First-principles data

Q: What does r2SCAN give for Hf_Ga near the a-Al2O3/a-InGa3Zn2O8 interface (distance to interface 1 = 0.2 Å, in a-InGa3Zn2O8, O coordination number 4) (remark: one site in one model; shallow levels aren't counted)?
A: The most stable charge state over the full EF range of the a-InGa3Zn2O8 bandgap is 1 e.